Simulation summary

At the LAK on r2SCAN geometries level, an O atom (bonded to 1 In and 2 Ga; 2.93 Å from the defect) at an O vacancy holding one H (charge +1; as H on metal; the missing O was bonded to 2 In and 1 Ga; nearest metals Ga at 1.8 Å, In at 2.3 Å, In at 2.4 Å, Ga at 3.3 Å and In at 3.4 Å) in underdense amorphous InGaZnO4 of density 5.24 g/cm³ (remark: such values missed their lab check; a learned potential made the glass) shows a quadrupole coupling C_Q of ¹⁷O of 4.17 MHz.